At the PBEsol ΔSCF on r2SCAN+rVV10 geometries level, a surface Ta atom (bonded to 10 Ta, and to O and C of the adsorbate; 0.1 Å above the adsorbate-free surface's top heavy atom; one of 5 alike) beside reacted W(CO)6 (split into C5O5W (on Ta) and CO (on Ta)) on pristine Ta(110) (coverage 0.81 × 10¹⁴ cm⁻²) (remark: its lab check passed, but had no case like this; other products may be lower) shows a core-level Ta 4f7/2 binding energy (from the Fermi level, calibrated to one measured line) of 22.26 eV and a core-level Ta 4f7/2 binding-energy shift (relative to the substrate's own line) of 0.69 eV.